First-principles data

Calculations on a 5-layer stack of H-MoTe2 in AbA BcB AbA BcB CaC stacking (bottom-up stacking notation, uppercase anions) with r2SCAN+rVV10 (remark: not checked against measurements) yield a conduction band minimum relative to the vacuum above (at 0.60 of the way from Γ to K) of -4.058 eV, a share of the conduction band minimum on layer 1 from the bottom of 11 %, a share of the conduction band minimum on layer 2 from the bottom of 24 %, a share of the conduction band minimum on layer 3 from the bottom of 40 %, a share of the conduction band minimum on layer 4 from the bottom of 20 % and a share of the conduction band minimum on layer 5 from the bottom of 4 %.